[r²SCAN+SOC] hexagonal Ti2PtCuAl2 (space group P-6m2), (11-20) face, 4.3 Å film: calculated band-gap energy = 0.00 eV
[vdW-DF-C09] trigonal LaZrNi2Ge2 (space group P-3m1), (11-20) face, 6.3 Å film (remark: doubtful: it includes the strain energy of another functional's geometry): surface energy σ = 2.00 J/m2
[DFT (LDA)] rhombohedral ZnMn2SnO6 (space group R3), neutral manganese-on-tin antisite defect, 40-atom cell: net μ_spin per cell = 35 μ_B, maximum spin magnetic moment on a single atom = 4.479 μ_B
[hybrid DFT (HSE06)] monoclinic CsAuTeSe2 (space group C2/c), (001) face, 14.5 Å film: VBM depth below vacuum = 5.23 eV
[PET-MAD-S 1.6 (machine-learned potential)] HfZrSe6 (space group P-1) (remark: doubtful: it includes the strain energy of another functional's geometry): mixing energy relative to HfSe3 and ZrSe3 in the P21/m structure = -2.275 meV atom⁻¹
[DFT (PBEsol)] tetragonal Ni2ZrGe2 (space group I4/mmm): N(E) within ~0.4 eV of EF = 0.658 states/eV per atom
[hybrid DFT (HSE06)] monoclinic Cu2HgSiSeTe3 (space group Cm): formation energy from the elements = -0.28 eV/atom
[r²SCAN+D3(BJ)-ATM] tetragonal VIr, (101) face, 13.1 Å film: work function φ = 4.54 eV
[DFT (r2SCAN)] cubic VIr3 (space group Pm-3m), substitutional iron impurity at the iridium site, 8.33% Fe: cell parameter a = 3.798 Å, average of the 12 shortest interatomic distances from the doping site = 2.667 Å, relative change in volume per atom = -0.903 %
[r²SCAN+rVV10] monoclinic CaMnF5 (space group C2/c), substitutional cadmium impurity at the calcium site, 1 in 4 (remark: not the ground state): net μ_spin per cell = 16 μ_B, maximum spin magnetic moment on a single atom = 3.406 μ_B
[DFT (r2SCAN)] rhombohedral MoSiC2 (space group R3m), neutral vacant molybdenum site (site 1 of 2), 32-atom cell: mean outward relaxation of the nearest neighbours around the defect = 0.153 Å, maximum host-atom displacement = 0.236 Å
[DFT (PBEsol)] tetragonal CoPtPdNi (space group I-4m2): N(E) within ~0.2 eV of EF = 1.246 states/eV per atom, Fermi velocity averaged over the Fermi surface = 2.846 10⁵ m/s, spin polarisation in the vicinity of the Fermi level = -62.64 %, shear modulus (VRH average) = 106.2 GPa, VRH Young's modulus = 276.6 GPa, C11 = 331.1 GPa
[AM05] tetragonal Ba4CaZn (space group P4/mmm), (110) face, 8.7 Å film: surface energy σ = 0.57 J/m2
[PET-OMat-S (machine-learned potential)] tetragonal ScTiCo2 (space group P4/mmm), (110) face, 6.3 Å film: surface energy σ = 1.61 J/m2
[hybrid DFT (HSE06)] Cs2Se, (010) film, about 10 Å thick, with Rb for the outermost Cs: VBM depth below vacuum = 3.42 eV
[SevenNet-0+D3(BJ) (machine-learned potential)] monoclinic ZrSn4S2Se8 (space group Cm), atomically thin sheet, 1 layer: energy of cleavage = 0.31 J/m2
[r²SCAN+rVV10] orthorhombic In5Al (space group Fmmm): N(E) within ~0.4 eV of EF = 0.427 states/eV per atom
[DFT (PBEsol)] tetragonal WFePt2 (space group P4/mmm): longitudinal sound velocity vl (polycrystalline) = 4.982 km s⁻¹, vt (polycrystal) = 2.774 km s⁻¹, θD from elastic constants = 379.1 K
[PET-OMat-S (machine-learned potential)] triclinic Ag2Cd2Ga2TeSe5 (space group P1): shear modulus (VRH average) = 15.68 GPa, VRH Young's modulus = 42.07 GPa, maximum zone-centre vibrational frequency of the computational cell = 245.4 cm⁻¹, mixing energy relative to AgCdGaTe3 and AgCdGaSe3 in the Cc structure = -1.442 meV atom⁻¹, Poisson's ratio from the Hill-averaged bulk and shear moduli = 0.342, longitudinal sound velocity vl (polycrystalline) = 3.474 km s⁻¹
[WC] rhombohedral YZrN2 (space group R-3m), (11-20) face, 13.2 Å film: calculated band-gap energy = 0.00 eV
[DFT (r2SCAN)] rhombohedral MgTiN2 (space group R-3m), (10-10) face, 3.5 Å film: ⟨dNN⟩ = 1.919 Å, vertical distance between the film's topmost and bottommost nuclei = 3.077 Å, minimum nearest-neighbour distance = 1.808 Å
[DD-r²SCANH] monoclinic AsS2 (space group P21), substitutional iridium impurity at the arsenic site (site 3 of 4), 1 in 8: calculated widest gap in the density of states around EF = 1.498 eV, calculated gap between the highest occupied and lowest unoccupied levels = 1.498 eV
[DFT (PBEsol)] RuCu8Al3 (space group P3m1): N(E) within ~0.4 eV of EF = 0.371 states/eV per atom
[hybrid DFT (HSE06)] cementite-type Cr3C, (010) face, 13.2 Å film: calculated band-gap energy = 0.00 eV